Task: estimate the r2SCAN+rVV10 result for an O atom (bonded to 3 Ir of the surface) of the adsorbed product of the step OH* → O* + H* (earlier: OH is adsorbed alone) on adsorbate-free Ir(111) (coverage 0.98 per nm²) (remark: the product may have lower forms).
Answer: length of the shortest bond from oxygen to surface iridium 2.03 angstrom, largest O(adsorbate)–Ir(surface) bond distance 2.04 angstrom and height above the topmost non-hydrogen atom of the adsorbate-free surface 1.3 angstrom